1. In3Se2S2 in C2/m: PBEsol Θ_D (elastic) 256.6 K
2. CaSiN₂ in I-42d, No. 122: PBEsol Θ_D (elastic) 698.2 K
3. SrCaO₂ in R-3m, No. 166: PBEsol Θ_D (elastic) 520.3 K
4. MgSO₄ in Pmn2₁, No. 31: PBEsol Θ_D (elastic) 579.3 K
5. Ga₃AlAsSb₃ in P3m1, No. 156: HSE12s Θ_D (elastic) 292.4 K
6. IrGa₂ in Immm, No. 71: MACE-MPA-0 (machine-learned potential) Θ_D (elastic) 189.0 K
7. TiTaNb₂W₄ in C2/m, No. 12: PBEsol Θ_D (elastic) 287.2 K
8. MgZn2Se3 in P3m1: LDA Θ_D (elastic) 261.8 K